Calculated properties

NiCu2Pt [P4/mmm] by EAM (force field) => Hill-averaged shear modulus GH 58.96 GPa, Hill-averaged Young's modulus 159.5 GPa, C11 229.3 GPa, C12 172.0 GPa, C13 154.8 GPa, C33 208.1 GPa